Simulation summary

According to DFT (PBE), ZnMnCd2Te4 (Cm) (uniaxially strained by +1% along [100]) has a max. atomic spin moment ms of 4.786 Bohr magnetons, an energy difference ΔE with respect to the unstrained lattice of 0.515 meV/atom and a uniaxial stress (tension positive) of 0.486 GPa.
At the DFT (PBEsol) level, P3Sb (Pm) shows a ρ of 4.408 g/cc, an average nearest-neighbor distance ⟨dNN⟩ of 2.353 Å, a lattice constant b of 3.635 Å, a lattice parameter c of 5.524 Å and an avg. NN distance at the P site (6 neighbors) of 2.772 Å.